Benchmark for GeO2 (P43212)

Lattice constant a: lab: 4.99 Å (α-cristobalite type) | calculated: DFT-PBE 5.078 Å; DFT-PBEsol 4.981 Å
Lattice constant c: lab: 7.06 Å (α-cristobalite type) | calculated: DFT-PBEsol 7.19 Å; DFT-PBE 7.313 Å